Computed values

| Crystal | Space group | System | Theory | Remark | ZPL (e⁻ capture at q = 0) [eV] | d_FC (electron capture, initial charge state 0) [eV] | Mean phonon energy of the q → q − 1 electron-capture transition with q = 0 [meV] | Classical barrier height E_b for radiationless electron capture at defect charge 0 [eV] | Emission maximum assuming radiative electron capture by a center of charge 0 [eV] | Full width at half maximum of the emission band at room temperature for electron capture at charge 0 [eV] |
|---|---|---|---|---|---|---|---|---|---|---|
| Cu2CdSiSeS3 | Cm | N on S's site, site 2a at 0.89 0 0.74 | r2SCAN with HSE06 band edges | further charges may be stable | 1.39 | 0.18 | 46 | 2.05 | 1.21 | 0.25 |